Heusler CuAuZn2 (space group #225), crystal structure from r2SCAN by LAK (remark: the lattice has imaginary phonons at 295 K in one or more functionals) => ⟨vF⟩ 14.5 ×10⁵ m/s